A Ga atom (bonded to 5 O at 1.89 to 2.10 Å) in low-density a-InGaZnO4 (ρ = 5.53 g/cm³) (pristine, quenched model 1) was studied in HSE06 on r2SCAN geometries (remark: such values missed their lab check; a learned potential made the glass), where its C_Q(⁷¹Ga) equals 12.5 MHz.